First-principles data

| Formula | Space group | Method | G [GPa] | Young's modulus [GPa] |
|---|---|---|---|---|
| AcBO₃ | R3m | r2SCAN meta-GGA | 50.9 | 127 |